First-principles data

| compound | case | theory | remark | result |
|---|---|---|---|---|
| a-Si3N4 with an areal density of 4.3 per nm² for NH2 and 4.3 per nm² for NH | reaction N-H* + MoO2(acac)2 → N-MoO2(acac)* + Hacac (MoO2(acac)2 = bis(acetylacetonato)dioxomolybdenum) at a full inhibitor layer of acetic acid (bound by AcOH + NH2* → C2H3O2* + NH3; 4.3 per nm²), 1.16 nm² surface unit cell, gas-phase pressure of 10 Pa | transition-state theory on rev-vdW-DF2//r2SCAN+rVV10 | not checked against measurements; an unconfirmed saddle; its edge-sharing tetrahedra may be unusually reactive; one patch of a glass that a learned potential made; the slab has a lower form; with estimated vibrations | log10 of net reaction events per site per second at 150 °C, disregarding competing reactions -18.2; log10 of net reaction events per site per second at 250 °C, disregarding competing reactions -15.5; log10 of net reaction events per site per second at 350 °C, disregarding competing reactions -13.7 |
| bare Ru(0001) surface | reaction Hf(NEtMe)4 → Hf(NEtMe)3* + NEtMe* (Hf(NEtMe)4 = tetrakis(ethylmethylamido)hafnium) at a full inhibitor layer of pyridine (bound by pyridine → pyridine*; 2.5 per nm²), 1.57 nm² surface unit cell, gas-phase pressure of 10 Pa | transition-state theory on optB88-vdW//r2SCAN+rVV10 | not checked against measurements; an unconfirmed saddle; the inhibitors move aside, over an unknown barrier; the product can fall back, so it assumes a further step that takes 1 s; with estimated vibrations | log10 of net reaction events per site per second at 150 °C, disregarding competing reactions -6.7; log10 of net reaction events per site per second at 250 °C, disregarding competing reactions -8.7; log10 of net reaction events per site per second at 350 °C, disregarding competing reactions -10.6 |
| amorphous Al2O3 with 7.2 OH per nm² | reaction C3H9Si* + H2O → C3H10OSi + H* at a full inhibitor layer of (dimethylamino)trimethylsilane (bound by SiMe3(NMe2) + H* → SiC3H9* + C2H7N; 2.7 per nm²), 1.11 nm² cell, gas at 10 Pa | transition-state theory on r2SCAN+rVV10 | this method missed its lab check on layers' densities and losses; a higher saddle may lie on the way; a lower path may exist; one patch of a glass that a learned potential made; the slab has a lower form; with estimated vibrations | log10 of net reaction events per site per second at 150 °C, disregarding competing reactions -10.3; log10 of net reaction events per site per second at 250 °C, disregarding competing reactions -8.3; log10 of net reaction events per site per second at 350 °C, disregarding competing reactions -6.9; log10 of net reaction events per site per second at 450 °C, disregarding competing reactions -5.8 |
| a-HfO2 with a surface OH coverage of 6.7 per nm² | reaction Hf(NMe2)4 → HfC8H24N4(H)* (in which the surface's O-H bond parts, with what it took from the surface in brackets; Hf(NMe2)4 = tetrakis(dimethylamido)hafnium) at a full inhibitor layer of trichloro(propyl)silane (bound by Si(nPr)Cl3 + H* → SiC3H7Cl2* + HCl; 2.5 per nm²), less one molecule per cell,, 1.19 nm² surface unit cell, gas-phase pressure of 10 Pa | transition-state theory on HSE06-D3(BJ)//r2SCAN+rVV10 | not checked against measurements; a product has no bond to the surface, and might desorb; one patch of a glass that a learned potential made; the product can fall back, so it assumes a further step that takes 1 s; with estimated vibrations | log10 of net reaction events per site per second at 150 °C, disregarding competing reactions -10.1; log10 of net reaction events per site per second at 250 °C, disregarding competing reactions -12.1; log10 of net reaction events per site per second at 350 °C, disregarding competing reactions -13.5 |